{"compound": "HgRh2S4", "space_group": "Fd-3m, no. 227", "method": "HSE06", "theoretical bandgap energy [eV]": 1.69}